Formula & Symmetry & Method & Result & measured \\
\hline
RbLi2F3 & Cmc21, #36 & r²SCAN & density 3.31 g/cm³; energy above competing phases 9 meV/atom; cohesive energy 4.15 eV/atom & - \\
trigonal copper titanium fluoride Cu$_2$TiF$_6$ & P$\bar{3}$1m, no. 162 & r2SCAN+U & density 4.53 g/cm³; energy above competing phases 113 meV/atom & - \\
monoclinic Bi$_2$O$_3$ (bismuth sesquioxide) & Cm, no. 8 & optB86b-vdW & density 8.48 g/cm³; energy above competing phases 133 meV/atom & Bi2O3 (P21/c): density 9.33 g/cm³ (296.45 K) \\
SrPt2Cd & Cmcm & PBE & density 10.95 g/cm³; energy above competing phases 168 meV/atom; cohesive energy 3.87 eV/atom; states at Fermi level 0.55 per eV per atom & - \\